Computed values

| crystal | space group | functional | calculated band gap [eV] |
|---|---|---|---|
| CaC2 | #136 | HSE06 hybrid DFT | 3.19 |